DFT results

With hybrid DFT (HSE06), we obtain for the Al1 Nb1 Ni1 Ru1(110) surface [F-43m] (4.3 Å thick film) a density of states within about 0.2 eV of the Fermi level of 0.582 states/eV per atom.
Calculations on a neutral sulfur-on-arsenic antisite (next to 3 Se) in As2 S1 Se2 [P-1] (calculated in a cell of 50 atoms) with BEEF-vdW yield a calculated widest gap near the Fermi level of 0.394 eV and a calculated gap between filled and empty levels of 0.000 eV. In the lab, undoped As2 S1 Se2 (amorphous) shows an optical gap of 1.94 eV.
Calculations on Ag2GaAlO4 [I-4] with r²SCANh yield a calculated widest gap near the Fermi level of 1.712 eV and a calculated gap between filled and empty levels of 1.712 eV.
Calculations on a hafnium atom occupying a tantalum lattice site in Sb1 Ta1 Ti2 [P42/mmc] (substitution level 1/8) with hybrid DFT (HSE06) yield a density of states within about 0.4 eV of the Fermi level of 1.006 states/eV per atom.
With DFT (r2SCAN), we obtain for a (001)-oriented film of Ca1 F6 In1 (with a thickness of about 13 Å) a work function of 10.1 eV.
Calculations on the Ge1 La1 Rh1(001) surface [C2/m] (20.7 Å thick film) with r²SCAN+SOC (remark: doubtful: it includes the strain energy of another functional's geometry) yield a surface energy of 0.9 J/m2.
With DFT-LDA, we obtain for a bromine atom occupying an iodine lattice site (next to 3 Mg) in I6 Mg2 V1 [P-1] (substitution level 1/24) (remark: doubtful: it includes the strain energy of another functional's geometry) a substitution energy of -0.5 eV.
With MACE-MPA-0 (machine-learned potential), we obtain for AuAg4Sn [Amm2] a lowest optical phonon at the zone centre (negative if imaginary) of 43.30 cm⁻¹.
With DFT (r2SCAN), we obtain for the Co1 Si1 Ti1(010) surface [P21/m] (7.3 Å thick film) a density of states within about 0.2 eV of the Fermi level of 0.786 states/eV per atom.
With SevenNet-0+D3(BJ) (machine-learned potential), we obtain for the ordered Hg0.8Zn0.2S(100) surface [I-4m2] (4.1 Å thick film) a surface energy of 0.3 J/m2.
Calculations on the (0001) surface of ScIr2Ga4 [R-3m] (20.7 Å film) with r²SCAN+D3(BJ)+SOC yield a surface energy of 1.8 J/m2.
Calculations on S substituting for Se (site 1 of 4) in VSe2 [P-6m2] (1 in 24) with r²SCAN+D3(BJ) yield a density of states within about 0.4 eV of the Fermi level of 0.245 states/eV per atom, a spin polarisation near the Fermi level of 20.20 %, a net spin moment of the cell of 12 μB and a largest spin moment on one atom of 1.137 μB.
With WC, we obtain for CuAg2AsS4 [C2] (remark: doubtful: it includes the strain energy of another functional's geometry) an energy of mixing from Cu3AsS4 and Ag3AsS4 in the I-42m structure of -6.059 meV/atom.
Calculations on a cadmium atom occupying a zinc lattice site (site 4 of 5) in O1 Zn1 [P3m1] (substitution level 1/15) with PET-OMat-S (machine-learned potential) yield a substitution energy of 1.1 eV.
With DFT (PBEsol), we obtain for As2 Cd1 Si1 [P-4m2] a density of states within about 0.4 eV of the Fermi level of 0.166 states/eV per atom.
Calculations on the (11-20) surface of BeZn2Te3 [P3m1] (6.3 Å film) with DFT (PBEsol) yield a calculated band gap of 1.3 eV.